With r²SCAN+D3(BJ), we obtain for monoclinic NbOFBr₂ (space group C2, No. 5) a d_avg (F site to first-shell neighbours) of 1.857 Å.

Calculations on monoclinic KRbAuBr₃F (space group Pm, No. 6) with r2SCAN yield a d_avg (F site to first-shell neighbours) of 2.244 Å.